First-principles data

Formula	Space group	System	Theory	Remark	ΔHf [eV/atom]	experimental value
CuCr2S4	Fd-3m	started as I41/amd	LDA	doubtful: it includes the strain energy of another functional's geometry	-0.7	-
Ir7Zn	Fm-3m	-	r²SCAN	-	-0.1	-
Co2PtGeSi2	P4/mmm	-	MS0	doubtful: it includes the strain energy of another functional's geometry	-0.1	-
Ba2CoCuN	P4/mmm	-	MS0	-	-0.2	-
AlNb4Mo5	P4/mmm	-	HSE	doubtful: it includes the strain energy of another functional's geometry	-0.1	-
Co3PdNi2	Amm2	-	HSE	doubtful: it includes the strain energy of another functional's geometry	-0.1	-
CrN	P63mc	-	MACE-MPA-0 (machine-learned potential)	-	-0.5	CrN (Fm-3m): formation enthalpy = -117.2 kJ/mol (298 K)
GdHfN2	R-3m	-	PET-OMat-S (machine-learned potential)	-	-1.8	-
Mg3RuPd2InGa2	Amm2	-	rev-vdW-DF2	doubtful: it includes the strain energy of another functional's geometry	-0.4	-
MnB4	Immm	-	HSE	-	0.0	-
HfRhPb	Pnma	-	r2SCAN+rVV10	-	-0.4	-
Ni5CoCu4Bi2	Cm	-	GGA-PBEsol	-	0.2	-